First-principles data

Crystal	System	Functional	Remark	Calculated bandgap (counting any defect levels) [eV]
vacancy-compensated Ba-doped HfO2 (monoclinic, P21/c) with 3.12% Ba on cation sites and 1.56% vacancies on O sites	clamped to the polar phase's (111) plane at -1% biaxial strain, in its own lowest orientation, one quasi-random Hf31BaO63 cell	HSE06 on r2SCAN+rVV10 geometries	not checked against measurements	5.64